Q: What does r2SCANh give for LuScAl₂O₆ (space group Pmc2₁, orthorhombic)?
A: The calculated least direct gap is 6.17 eV, the density is 6.43 g/cm³ and the energy above competing phases is 31 meV/atom.

Q: What does DFT-HSE06 give for Cd₂Sn₂SbP₃ (space group C2, monoclinic)?
A: The calculated band gap is 0.8 eV.

Task: estimate the r2SCANh result for Bi2Ti2O7 (space group P31).
Answer: calculated band gap 3.8 eV
When Bi2Ti2O7 (pyrochlore, Fd-3m) is measured, the band gap is 2.8 eV (approximate).

Task: estimate the DFT-r2SCAN result for TlLaMo₂O₈ (space group I-4, tetragonal).
Answer: shear modulus 27 GPa and Young's modulus 72 GPa

Q: What does r2SCAN+rVV10 give for MgSb₂(BF₄)₂F₆ (space group R3, rhombohedral)?
A: The net magnetic moment is 0.0 μB per atom.

Task: estimate the DFT-HSE06 result for BaCdPF (space group P4/nmm, tetragonal).
Answer: calculated least direct gap 1.87 eV

Q: What does r2SCAN+rVV10 give for Ti₂N₂BrF (space group P4/nmm, tetragonal)?
A: The calculated band gap is 0.8 eV.

Task: estimate the DFT-r2SCAN result for LiAl₂Ti₂NbO₁₀ (space group Amm2, orthorhombic).
Answer: shear modulus 73 GPa and Young's modulus 189 GPa